Calculated properties

Q: What does harmonic transition-state theory on optB88-vdW//rev-vdW-DF2 give for the reaction Ru(PhEt)(chd)* → Ru(chd)* + PhEt* on Ru(0001) precovered with 5.0 O per nm² (1.59 nm² cell, PhEt: ethylbenzene, chd: 1,3-cyclohexadiene) (remark: the same calculation in rev-vdW-DF2 missed its lab check on clean surfaces' barriers; DFT didn't follow the whole path; the saddle is mainly another motion than the bond's breaking; may be too fast, as any rise to the separated fragments isn't counted)?
A: The log10 of the forward rate constant in s⁻¹ (200 °C) is 2.3, the log10 of the forward rate constant in s⁻¹ (300 °C) is 4.2 and the log10 of the forward rate constant in s⁻¹ (400 °C) is 5.5.

Task: estimate the harmonic transition-state theory on optB88-vdW//rev-vdW-DF2 result for the surface reaction MoO$_{2}$Cl$_{2}$* + B* ⟶ MoO$_{2}$Cl* + BCl* on the Mo(110) slab (remark: the same calculation in rev-vdW-DF2 missed its lab check on barriers).
Answer: log10 of the forward rate constant in s⁻¹ (200 °C, per site at unit coverages) 2.9, log10 of the forward rate constant in s⁻¹ (300 °C, per site at unit coverages) 4.7, log10 of the forward rate constant in s⁻¹ (400 °C, per site at unit coverages) 5.9 and log10 of the backward rate constant in s⁻¹ (300 °C, per site at unit coverages) 6.2

Q: What does harmonic transition-state theory on RPBE//rev-vdW-DF2 give for the reaction SiCl4* → SiCl3* + Cl* on Si-terminated tetragonal MoSi2(112) precovered with 3.2 CH per nm² (1.24 nm² surface supercell) (remark: the saddle is mainly another motion than the bond's breaking; the reactant is unbound in this method, so this means little)?
A: The log10 of the forward rate constant in s⁻¹ (200 °C) is 6.2, the log10 of the forward rate constant in s⁻¹ (300 °C) is 7.2 and the log10 of the forward rate constant in s⁻¹ (400 °C) is 8.0.

Q: What does harmonic transition-state theory on rev-vdW-DF2 give for the reaction Rh(cyclo[CH2CH2CHCHCH2CHCHCH])(acac)* → Rh(acac)* + cyclo[CH2CH2CHCHCH2CHCHCH]* on Rh(211) (acac: acetylacetonate) (remark: this method missed its lab check on barriers)?
A: The log10 of the forward rate constant in s⁻¹ (200 °C) is 7.5, the log10 of the forward rate constant in s⁻¹ (300 °C) is 8.4, the log10 of the forward rate constant in s⁻¹ (400 °C) is 9.1 and the log10 of the backward rate constant in s⁻¹ (300 °C, per site at unit coverages) is 7.0.

Q: What does harmonic transition-state theory on r2SCAN+rVV10//rev-vdW-DF2 give for the surface reaction Ti(CH$_{3}$)$_{2}$* → Ti(CH$_{3}$)* + CH$_{3}$* on the Si termination of TiSi(210) indexed with b < c < a (remark: the same calculation in rev-vdW-DF2 missed its lab check on barriers)?
A: The log10 of the forward rate constant in s⁻¹ (200 °C) is -0.2, the log10 of the forward rate constant in s⁻¹ (300 °C) is 2.0, the log10 of the forward rate constant in s⁻¹ (400 °C) is 3.5 and the log10 of the backward rate constant in s⁻¹ (300 °C, per site at unit coverages) is 9.5.

Task: estimate the harmonic transition-state theory on optB88-vdW//rev-vdW-DF2 result for the elementary step HCO* → CH* + O* at the Co/Si-terminated (110) surface of CoSi$_{2}$ (remark: the same calculation in rev-vdW-DF2 missed its lab check on barriers).
Answer: log10 of the forward rate constant in s⁻¹ (200 °C) 8.4, log10 of the forward rate constant in s⁻¹ (300 °C) 9.2, log10 of the forward rate constant in s⁻¹ (400 °C) 9.7 and log10 of the backward rate constant in s⁻¹ (300 °C, per site at unit coverages) -3.9

Q: What does harmonic transition-state theory on rev-vdW-DF2 give for the elementary step Me-amd_ads + HCOOH_ads → HMe-amd_ads + HCOO_ads on the (111) facet of Cu (HMe-amd: N,N'-dimethylacetamidine, Me-amd: N,N'-dimethylacetamidinate) (remark: this method missed its lab check on barriers)?
A: The log10 of the forward rate constant in s⁻¹ (200 °C, per site at unit coverages) is 12.3, the log10 of the forward rate constant in s⁻¹ (300 °C, per site at unit coverages) is 12.2, the log10 of the forward rate constant in s⁻¹ (400 °C, per site at unit coverages) is 12.0 and the log10 of the backward rate constant in s⁻¹ (300 °C, per site at unit coverages) is 9.3.

Q: What does harmonic transition-state theory on rev-vdW-DF2 give for the NiSi(010) surface step CH$_{2}$NCH(ad) → CH$_{2}$NC(ad) + H(ad) (Ni/Si-terminated, cell edges b < a < c) (remark: this method missed its lab check on barriers)?
A: The log10 of the forward rate constant in s⁻¹ (200 °C) is 2.0, the log10 of the forward rate constant in s⁻¹ (300 °C) is 4.0, the log10 of the forward rate constant in s⁻¹ (400 °C) is 5.4 and the log10 of the backward rate constant in s⁻¹ (300 °C, per site at unit coverages) is 6.4.

Q: What does harmonic transition-state theory on optB88-vdW//rev-vdW-DF2 give for CH$_{3}$NCH$_{2}$* → CH$_{3}$NCH* + H* on W(110) (remark: the same calculation in rev-vdW-DF2 missed its lab check on barriers)?
A: The log10 of the forward rate constant in s⁻¹ (200 °C) is 11.0, the log10 of the forward rate constant in s⁻¹ (300 °C) is 11.4, the log10 of the forward rate constant in s⁻¹ (400 °C) is 11.7, the log10 of the backward rate constant in s⁻¹ (300 °C, per site at unit coverages) is 4.7 and the log10 of the reaction probability per collision from the gas (300 °C) is 0.0.

Task: estimate the harmonic transition-state theory on RPBE//rev-vdW-DF2 result for hydrogen transfer from adsorbed CH$_{3}$C(CH$_{2}$)CH$_{3}$ to the N-terminated ε-TaN(10$\bar{1}$1) surface to form adsorbed CH$_{3}$C(CH$_{2}$)CH$_{2}$.
Answer: log10 of the forward rate constant in s⁻¹ (200 °C) 8.0, log10 of the forward rate constant in s⁻¹ (300 °C) 8.9, log10 of the forward rate constant in s⁻¹ (400 °C) 9.5, log10 of the backward rate constant in s⁻¹ (300 °C, per site at unit coverages) 3.9 and log10 of the reaction probability per collision from the gas (300 °C) -4.6

Q: What does harmonic transition-state theory on optB88-vdW//rev-vdW-DF2 give for the reaction cyclo[CCHCHCHCH]* → CHCHCHCHC* on Ir(111) (remark: the same calculation in rev-vdW-DF2 missed its lab check on barriers)?
A: The log10 of the forward rate constant in s⁻¹ (200 °C) is 3.6, the log10 of the forward rate constant in s⁻¹ (300 °C) is 5.3, the log10 of the forward rate constant in s⁻¹ (400 °C) is 6.5 and the log10 of the backward rate constant in s⁻¹ (300 °C) is -1.1.

Q: What does harmonic transition-state theory on r2SCAN+rVV10//rev-vdW-DF2 give for the formation of Al(CH$_{3}$CH(CH$_{2}$)CH$_{3}$)3Cl* and ScCl$_{2}$* from Al(CH$_{3}$CH(CH$_{2}$)CH$_{3}$)3* and ScCl$_{3}$* on the Al/Sc termination of Al$_{3}$Sc(111) (remark: the same calculation in rev-vdW-DF2 missed its lab check on barriers; only an estimate, as no saddle converged)?
A: The log10 of the forward rate constant in s⁻¹ (200 °C, per site at unit coverages) is 0.1, the log10 of the forward rate constant in s⁻¹ (300 °C, per site at unit coverages) is 2.2, the log10 of the forward rate constant in s⁻¹ (400 °C, per site at unit coverages) is 3.6 and the log10 of the backward rate constant in s⁻¹ (300 °C, per site at unit coverages) is 12.2.

Task: estimate the harmonic transition-state theory on RPBE//rev-vdW-DF2 result for dissociation of adsorbed SiH$_{2}$OCH(CH$_{3}$)$_{2}$ into SiHOCH(CH$_{3}$)$_{2}$* and H* on Si-terminated C54 TiSi$_{2}$(111).
Answer: log10 of the forward rate constant in s⁻¹ (200 °C) 8.9, log10 of the forward rate constant in s⁻¹ (300 °C) 9.7, log10 of the forward rate constant in s⁻¹ (400 °C) 10.2 and log10 of the backward rate constant in s⁻¹ (300 °C, per site at unit coverages) 8.0